{"compound": "CuFeO3", "space_group": "C2/m", "method": "r²SCAN+U", "shear modulus μ [GPa]": 31, "E-modulus [GPa]": 78}
{"compound": "Gd2GaSn", "space_group": "No. 38", "method": "r²SCAN", "shear modulus μ [GPa]": 41, "E-modulus [GPa]": 102}
{"compound": "MgScGaO4", "space_group": "No. 160", "method": "r²SCAN", "shear modulus μ [GPa]": 74, "E-modulus [GPa]": 194}
{"compound": "Cu2ZnSiTe2Se2", "space_group": "No. 5", "method": "r²SCAN+rVV10", "shear modulus μ [GPa]": 29, "E-modulus [GPa]": 77}
{"compound": "CaGa4O7", "space_group": "No. 15", "method": "r²SCAN+rVV10", "shear modulus μ [GPa]": 35, "E-modulus [GPa]": 95}
{"compound": "BaMn2Fe4O11", "space_group": "No. 194", "method": "r²SCAN+U", "shear modulus μ [GPa]": 105, "E-modulus [GPa]": 268}
{"compound": "Nd3B2N4", "space_group": "No. 71", "method": "r²SCAN", "shear modulus μ [GPa]": 95, "E-modulus [GPa]": 238}
{"compound": "KDy3S4", "space_group": "No. 194", "method": "r²SCAN", "shear modulus μ [GPa]": 36, "E-modulus [GPa]": 92}
{"compound": "Li5YS4", "space_group": "No. 71", "method": "r²SCAN", "shear modulus μ [GPa]": 27, "E-modulus [GPa]": 68}
{"compound": "Ba24Sn7RuO40", "space_group": "C2", "method": "r²SCAN", "shear modulus μ [GPa]": 29, "E-modulus [GPa]": 71}
{"compound": "YTh3As4", "space_group": "No. 221", "method": "r²SCAN", "shear modulus μ [GPa]": 54, "E-modulus [GPa]": 137}
{"compound": "Ca8La8Co7InNb8O48", "space_group": "No. 1", "method": "r²SCAN+U", "shear modulus μ [GPa]": 66, "E-modulus [GPa]": 173}
{"compound": "TaAl7", "space_group": "No. 225", "method": "r²SCAN", "shear modulus μ [GPa]": 32, "E-modulus [GPa]": 89}
{"compound": "trigonal V6C5", "method": "r²SCAN", "shear modulus μ [GPa]": 186, "E-modulus [GPa]": 447}
{"compound": "WO3 (tungstia)", "space_group": "No. 14", "method": "r²SCAN+U", "shear modulus μ [GPa]": 51, "E-modulus [GPa]": 112}
{"compound": "Ta2Pd9Ag", "space_group": "No. 139", "method": "r²SCAN", "shear modulus μ [GPa]": 77, "E-modulus [GPa]": 205}
{"compound": "ScZr2N3", "space_group": "No. 71", "method": "r²SCAN+rVV10", "shear modulus μ [GPa]": 176, "E-modulus [GPa]": 429}
{"compound": "In2Bi", "space_group": "No. 194", "method": "r²SCAN+rVV10", "shear modulus μ [GPa]": 11, "E-modulus [GPa]": 30}
{"compound": "Nb21S8", "space_group": "No. 87", "method": "r²SCAN", "shear modulus μ [GPa]": 82, "E-modulus [GPa]": 216}
{"compound": "La3Ga5HfO14", "space_group": "No. 150", "method": "r²SCAN", "shear modulus μ [GPa]": 49, "E-modulus [GPa]": 131}
{"compound": "Rh2InTe", "space_group": "No. 14", "method": "r²SCAN", "shear modulus μ [GPa]": 51, "E-modulus [GPa]": 134}
{"compound": "CaLaMgTaO6", "space_group": "Pc", "method": "r²SCAN", "shear modulus μ [GPa]": 84, "E-modulus [GPa]": 213}
{"compound": "L12 ScIr3", "space_group": "No. 221", "method": "r²SCAN+rVV10", "shear modulus μ [GPa]": 126, "E-modulus [GPa]": 328}
{"compound": "WRu2", "space_group": "No. 141", "method": "r²SCAN", "shear modulus μ [GPa]": 132, "E-modulus [GPa]": 350}
{"compound": "YSc15Ge32", "space_group": "Cm", "method": "r²SCAN", "shear modulus μ [GPa]": 60, "E-modulus [GPa]": 145}
{"compound": "Y3AlN", "space_group": "No. 221", "method": "PBEsol", "shear modulus μ [GPa]": 71, "E-modulus [GPa]": 171}
{"compound": "LaSb3S6", "space_group": "No. 11", "method": "r²SCAN", "shear modulus μ [GPa]": 15, "E-modulus [GPa]": 38}
{"compound": "Ti3Al5", "space_group": "No. 47", "method": "r²SCAN", "shear modulus μ [GPa]": 87, "E-modulus [GPa]": 210}
{"compound": "Ti4BN2", "space_group": "No. 63", "method": "PBEsol", "shear modulus μ [GPa]": 143, "E-modulus [GPa]": 357}
{"compound": "cryolite-type Na3CuF6", "method": "r²SCAN+U+rVV10", "shear modulus μ [GPa]": 29, "E-modulus [GPa]": 75}
{"compound": "BaCaGaF7", "space_group": "P21/c", "method": "r²SCAN", "shear modulus μ [GPa]": 25, "E-modulus [GPa]": 65}
{"compound": "GaTi6N3", "space_group": "No. 11", "method": "r²SCAN", "shear modulus μ [GPa]": 90, "E-modulus [GPa]": 230}